Computed values

LAK run on Pt5Ba (space group P6/mmm), (0001) in-plane biaxial strain of -0.5% finished: volume = 20.3 Å³/atom